Simulation summary

## monoclinic HfO2 in P21/c, no. 14, Au interstitial, net spin moment: 0 μB for charge +3, 1 μB for charge +2
HISS results
remark: one charge is never the lowest (negative U); such values missed their lab check
ΔE_rel at q = +3, initial geometry q = +2: 1.42 eV
Huang–Rhys S of the final charge state +3 after a vertical transition at the geometry of charge state +2: 26
effective phonon energy at charge +3, +3/+2 configuration coordinate: 49 meV
ΔE_rel at q = +2, initial geometry q = +3: 1.54 eV
Huang–Rhys S of the final charge state +2 after a vertical transition at the geometry of charge state +3: 31
effective phonon energy at charge +2, +3/+2 configuration coordinate: 45 meV